First-principles data

crystal & space group & system & theory & remark & result \\
\hline
Ni5Cu7 & P3m1 & Mn substituting for Cu (site 6 of 7), 14.3% Mn & HISS & doubtful: the cell isn't fully relaxed & D(E) averaged from about 0.4 eV below to about 0.4 eV above E$_F$ 0.280 states/eV per atom; spin polarization near E$_F$ -22.87 %; cell spin magnetic moment 9.216 μB; largest atomic spin magnetic moment 4.185 μB \\
platinum zinc antimonide (Pt$_6$ZnSb) & No. 123 & - & vdW-DF2 & - & D(E) averaged from about 0.4 eV below to about 0.4 eV above E$_F$ 0.641 states/eV per atom \\
Y-Cu-Ga compound YCu$_2$Ga$_2$ & No. 139 & neutral vacancy on the copper sublattice ($\mathrm{V_{Cu}}$), periodic cell with 25 atoms & r2SCAN & - & D(E) averaged from about 0.4 eV below to about 0.4 eV above E$_F$ 0.495 states/eV per atom \\
TlSe-type In$_{0.5}$Ga$_{0.5}$Se & No. 140 & neutral interstitial helium ($\mathrm{He_{i}}$), periodic cell with 32 atoms & TM & - & D(E) averaged from about 0.4 eV below to about 0.4 eV above E$_F$ 0.132 states/eV per atom \\
vanadium niobium oxide (VNbO$_4$) & No. 119 & tin replacing niobium ($\mathrm{Sn_{Nb}}$), with 11.1% tin & PBEsol & - & D(E) averaged from about 0.4 eV below to about 0.4 eV above E$_F$ 0.517 states/eV per atom; spin polarization near E$_F$ 87.75 %; cell spin magnetic moment 15.96 μB; largest atomic spin magnetic moment 1.429 μB \\
Ge$_2$Te$_3$ & - & sheet & HSE06 & - & D(E) averaged from about 0.4 eV below to about 0.4 eV above E$_F$ 0.340 states/eV per atom \\
MnRh4NiGa2 & P4/mmm & Fe substituting for Ni, 1 in 4 & PBEsol & - & D(E) averaged from about 0.4 eV below to about 0.4 eV above E$_F$ 0.720 states/eV per atom; spin polarization near E$_F$ 1.25 %; cell spin magnetic moment 26.84 μB; largest atomic spin magnetic moment 3.523 μB \\
tungsten titanium molybdenum selenide (W$_2$TiMoSe$_8$) & No. 25 & bismuth replacing selenium ($\mathrm{Bi_{Se}}$) (next to 1 Mo and 2 W), 1/16 substitution & mBEEF & - & D(E) averaged from about 0.4 eV below to about 0.4 eV above E$_F$ 0.428 states/eV per atom \\
Mg$_3$Y$_3$CuZnGa & No. 143 & - & PBEsol & - & D(E) averaged from about 0.4 eV below to about 0.4 eV above E$_F$ 0.775 states/eV per atom \\
strontium silicide (Sr$_3$Si$_5$) & No. 157 & - & HSE03 & - & D(E) averaged from about 0.4 eV below to about 0.4 eV above E$_F$ 0.256 states/eV per atom \\
Ti-W-Cu compound Ti$_7$WCu$_8$ & No. 38 & neutral vacancy on the titanium sublattice ($\mathrm{V_{Ti}}$) (site 2 of 5), periodic cell with 32 atoms & LDA & - & D(E) averaged from about 0.4 eV below to about 0.4 eV above E$_F$ 0.792 states/eV per atom \\
Hf$_3$C$_2$Sb & No. 194 & neutral interstitial carbon ($\mathrm{C_{i}}$), periodic cell with 36 atoms & r2SCAN & - & D(E) averaged from about 0.4 eV below to about 0.4 eV above E$_F$ 0.293 states/eV per atom \\
Ca-Mg-Sn compound CaMg$_4$Sn$_3$ & No. 123 & neutral antisite calcium on the tin sublattice ($\mathrm{Ca_{Sn}}$) (8-fold site), periodic cell with 32 atoms & BEEF-vdW & - & D(E) averaged from about 0.4 eV below to about 0.4 eV above E$_F$ 0.365 states/eV per atom \\
magnesium nickel indium germanide (Mg$_3$NiIn$_3$Ge$_2$) & No. 157 & neutral vacancy on the indium sublattice ($\mathrm{V_{In}}$), periodic cell with 27 atoms & LDA & - & D(E) averaged from about 0.4 eV below to about 0.4 eV above E$_F$ 0.356 states/eV per atom \\
YNi4Ga6 & P-6m2 & neutral Ni vacancy (9-fold site), 33-atom cell & r2SCAN & - & D(E) averaged from about 0.4 eV below to about 0.4 eV above E$_F$ 0.362 states/eV per atom \\
Mg2PtPd & Cmmm & Au substituting for Pt, 25% Au & r2SCAN & - & D(E) averaged from about 0.4 eV below to about 0.4 eV above E$_F$ 0.266 states/eV per atom \\
titanium ruthenium silicide (TiRuSi) & No. 62 & - & r2SCAN & - & D(E) averaged from about 0.4 eV below to about 0.4 eV above E$_F$ 0.441 states/eV per atom \\
Ag$_2$MnSbSe$_4$ & No. 31 & neutral vacancy on the selenium sublattice ($\mathrm{V_{Se}}$) (site 1 of 3), periodic cell with 32 atoms & r2SCAN & - & D(E) averaged from about 0.4 eV below to about 0.4 eV above E$_F$ 0.174 states/eV per atom; spin polarization near E$_F$ 61.12 %; cell spin magnetic moment 18.06 μB; largest atomic spin magnetic moment 4.300 μB \\
Ti2TaSb & P42/mmc & Hf substituting for Ta, 1 in 8 & optB88-vdW & - & D(E) averaged from about 0.4 eV below to about 0.4 eV above E$_F$ 1.313 states/eV per atom \\
Mo-Ru-Cu compound Mo$_2$RuCu & No. 99 & manganese replacing molybdenum ($\mathrm{Mn_{Mo}}$) (next to 2 Cu, 8 Mo and 4 Ru), 1/16 substitution & r2SCAN & - & D(E) averaged from about 0.4 eV below to about 0.4 eV above E$_F$ 0.900 states/eV per atom; spin polarization near E$_F$ -0.31 %; cell spin magnetic moment 1.885 μB; largest atomic spin magnetic moment 3.282 μB \\
A15 Mo3Ge & Pm-3n & - & r2SCAN+rVV10 & - & D(E) averaged from about 0.4 eV below to about 0.4 eV above E$_F$ 0.484 states/eV per atom \\
Ca-Rh-Ir-Sn compound Ca$_2$RhIr$_3$Sn$_4$ & No. 21 & arsenic replacing tin ($\mathrm{As_{Sn}}$) (site 2 of 3), 1/12 substitution & LDA & - & D(E) averaged from about 0.4 eV below to about 0.4 eV above E$_F$ 0.507 states/eV per atom \\
Ta-Mo-Co compound Ta$_2$MoCo$_9$ & No. 164 & neutral vacancy on the cobalt sublattice ($\mathrm{V_{Co}}$) (next to 8 Co, 1 Mo and 3 Ta), periodic cell with 36 atoms & HSE06 & - & D(E) averaged from about 0.4 eV below to about 0.4 eV above E$_F$ 0.427 states/eV per atom \\
europium platinum silicide (EuPtSi) & No. 198 & neutral antisite platinum on the europium sublattice ($\mathrm{Pt_{Eu}}$), periodic cell with 24 atoms & PBEsol & - & D(E) averaged from about 0.4 eV below to about 0.4 eV above E$_F$ 2.404 states/eV per atom; spin polarization near E$_F$ 86.88 %; cell spin magnetic moment 47.72 μB; largest atomic spin magnetic moment 6.746 μB \\